{"compound": "monoclinic V4O3F9", "space_group": "C2", "method": "r2SCAN+U", "electron mass (at 3° from a) [m_e]": 14, "electron mass (along b) [m_e]": 28}
{"compound": "monoclinic CaEu2(BO3)2", "space_group": "C2/m", "method": "r2SCAN meta-GGA", "electron mass (at 4° from the normal to the ab plane) [m_e]": 0.60, "electron mass (at 4° from a) [m_e]": 0.79, "electron mass (along b) [m_e]": 0.94}